Computed values

r²SCAN run on HfZrO4 in Pc finished: lattice constant a = 5.043 Å, cell length b = 5.253 Å, c lattice constant = 5.068 Å, crystal density = 8.254 g cm⁻³, average nearest-neighbor distance = 2.061 Å, lattice parameter β (conventional cell) = 90.43 degrees